First-principles data

According to r2SCAN meta-GGA, barium phosphate (Ba$_3$(PO$_4$)$_2$) [P2$_1$/c] has a formation enthalpy of -3.03 eV/atom. In the lab, Ba3(PO4)2 (R-3m) shows a formation enthalpy of -4174 kJ/mol, or -3.328 eV/atom (298.15 K).